Calculated properties

CH₃CHO on the Si-terminated (111) surface of CoSi₂ / r2SCAN+rVV10//rev-vdW-DF2 (remark: the same calculation in rev-vdW-DF2 missed its lab check on binding energies) / adsorption free energy in the harmonic approximation at 200 °C and 10 Pa 0.10 eV / adsorption free energy in the harmonic approximation at 300 °C and 10 Pa 0.38 eV / adsorption free energy in the harmonic approximation at 400 °C and 10 Pa 0.66 eV
amorphous Al2O3 on amorphous In3GaZn2O8, O atom (bonded to 3 Al at 1.73 to 1.89 Å; 2.9 Å from the defect's centre; 3.2 Å into the amorphous Al2O3 from the interface) at an O vacancy with added N (charge -1; 5.3 Å into the amorphous Al2O3 from the interface) in a stack / PBEsol ΔSCF on HSE06 geometries (remark: atoms' shifts narrowly missed their lab check; one small model of the interface; includes this model's interface dipole) / O 1s binding energy shift relative to the average inside the defect-free amorphous In₃GaZn₂O₈ 0.19 eV / initial-state (IS) core-level shift ΔEIS of O 1s, with the mean binding energy inside the defect-free amorphous In₃GaZn₂O₈ taken as zero -1.30 eV / ΔBE(O 1s), final-state component, w.r.t. avg. BE inside defect-free a-In₃GaZn₂O₈ 1.49 eV
atomic O on OH-terminated amorphous HfO₂ (6.7 OH nm⁻²), areal density of adsorbates: 0.84 nm⁻² / r2SCAN+rVV10 (remark: one small patch, and a learned potential made the glass; a bond of the surface opens) / net Bader charge of the adsorbate -0.70 e / adsorbate-induced shift of the vacuum level 0.19 eV / absolute Hirshfeld spin moment of the adsorbate 0.00 Bohr magnetons
oxygen vacancy near the a-Al₂O₃/a-SiO₂ interface, 0.6 Å into the amorphous Al2O3 from interface 1, total charge 0, reaction: the O vacancy + H2 → 2 H on its cations / HISS (remark: one path at one site in one model; not checked against measurements) / energy change from the isolated neutral site and gaseous H₂ to the initial state 0.70 eV / ETS relative to neutral site + H₂(g) 1.55 eV / EFS − E(site⁰) − E(H₂, gas) -0.49 eV
Si₀.₅Ge₀.₅(100)-(2×1):H (1 H per dimer atom), reaction Si-H* + SiMe3(NMe2) → Si-NMe2* + SiHMe3 (SiMe3(NMe2) = (dimethylamino)trimethylsilane), lateral cell area 1.22 nm², under 10 Pa of gas / transition-state theory on optB88-vdW//r2SCAN+rVV10 (remark: r2SCAN+rVV10 missed its lab check on sticking probabilities; one random arrangement of the alloy; with estimated vibrations) / lg(r_net / s⁻¹) per site, competing pathways excluded, T = 150 °C -11.9 / lg(r_net / s⁻¹) per site, competing pathways excluded, T = 250 °C -10.0 / lg(r_net / s⁻¹) per site, competing pathways excluded, T = 350 °C -8.7 / lg(r_net / s⁻¹) per site, competing pathways excluded, T = 450 °C -7.7
elementary step Ta(NH₂)(HF)F(ad) → Ta(NH₂)F(ad) + HF(ad) on ε-TaN(101̄1) terminated by N atoms / rev-vdW-DF2 (remark: freeing the products takes more than this barrier; a reactant or product has no intact minimum) / dTS(Ta-F), breaking bond 2.96 Å / imaginary frequency of the transition state (magnitude, rigid slab) 45 cm-1 / net QTAIM charge on the adsorbate in the transition state 0.48 e / ΔE_ZPE‡ for the forward reaction 0.03 eV
4H-SiC (space group P63mc), P on Si's site next to interstitial O, 4H polytype, charge 0, spin 1/2, on the hexagonal site of Si, about Cs symmetry, nucleus: O with 1 C at 1.41 Å and 1 P at 1.59 Å, part of the defect, 1.59 Å from the atom with the most spin / r2SCAN on HSE06 geometries (remark: this charge is never the stable one) / ¹⁷O nuclear quadrupole coupling e²Qq/h -9.66 MHz / Voronoi spin population of the atom 0.016 electrons
amorphous SiO₂ surface with an OH density of 4.1 nm⁻², Si2Cl6 adsorbed on a full inhibitor layer of (dimethylamino)trimethylsilane (bound by SiMe3(NMe2) + H* → SiC3H9* + C2H7N; 2.8 per nm²), lateral cell area 1.45 nm², under 10 Pa of gas / transition-state theory on rev-vdW-DF2//r2SCAN+rVV10 (remark: not checked against measurements; one patch of a glass that a learned potential made; the slab has a lower form; with estimated vibrations) / log10 θ_mol,eq (fractional, non-reactive) at 400 °C -10.4
the reaction CH3CH2OH* → CH3CH2O* + H* on Rh(111) precovered with 6.0 Cl per nm², 1.01 nm² cell / harmonic transition-state theory on RPBE//rev-vdW-DF2 / log10 k_fwd (s⁻¹) at 200 °C 2.3 / log10 k_fwd (s⁻¹) at 300 °C 4.1 / log10 k_fwd (s⁻¹) at 400 °C 5.5 / base-10 logarithm of the per-site reverse rate constant in s⁻¹ at 300 °C and unit coverages 10.0
amorphous 5:1:3 indium-gallium-zinc oxide, O atom (bonded to 2 In and 1 Zn; 3.07 Å from the defect) at an O vacancy (charge 0; the missing O was bonded to 1 Ga and 2 Zn; nearest metals Ga at 1.6 Å, Zn at 1.7 Å, Zn at 1.7 Å, Zn at 3.0 Å and Zn at 3.2 Å) / r2SCAN (remark: such values missed their lab check; a learned potential made the glass) / ¹⁷O quadrupolar coupling constant C_Q 5.72 MHz / quadrupolar asymmetry 0.51
amorphous 1:2:1 indium-gallium-zinc oxide, In atom (bonded to 5 O; 3.10 Å from the defect) at an O vacancy holding two H (charge 0; as two H on metals; the missing O was bonded to 1 In, 2 Ga and 1 Zn; nearest metals Ga at 1.8 Å, Ga at 2.1 Å, In at 2.1 Å, Zn at 2.6 Å and Zn at 3.6 Å) / LAK on r2SCAN geometries (remark: such values missed their lab check, which had only other elements; a learned potential made the glass) / indium-115 quadrupolar coupling C_Q 247 MHz
bixbyite Y₂O₃, Er(Y) center, Wyckoff position 24d, coordinated by 6 O at an average distance of 2.28 Å / r2SCAN (remark: this charge state isn't settled; may be far off, from a poor partition) / net atomic charge of Er from Bader analysis, defect charge state +2 2.14 e / net atomic charge of Er from Bader analysis, defect charge state -1 2.09 e
bare Au(111), ordered monolayer of the carboxylic acid C9H18O2 (R-COOH → RCOO* + ½ H2, R = octyl), 5.49 molecules per nm², 2 per cell / optB88-vdW on rev-vdW-DF2 geometries (remark: not checked against measurements; noisy by about 0.05 eV; without the herringbone reconstruction) / surface work function prior to functionalisation 5.49 eV
tetragonal P42/nmc ZrO₂ with In substituting 12.5% of the cation sites and charge-compensating vacancies on 3.12% of the O sites, zero stress, one Zr₂₈In₄O₆₂ special quasirandom structure (SQS) / r2SCAN+rVV10 (remark: not checked against measurements) / pseudocubic short-axis length 5.089 Å / second-longest pseudocubic lattice parameter 5.098 Å / longest pseudocubic axis 5.180 Å
P21/c ZrO₂ co-doped with 3.12% Ga on the cation sublattice and 1.56% F on the anion sublattice, zero stress, one Zr₃₁GaO₆₃F special quasirandom structure (SQS) / r2SCAN+rVV10 (remark: not checked against measurements) / mean optical dielectric constant 4.83
gas-phase dissociation Nb(vinyl)F4 → NbF4 + C2H3 / r2SCAN-D4//ωB97X-D3(BJ) (remark: not checked against measurements) / bond dissociation energy at 0 K 2.71 eV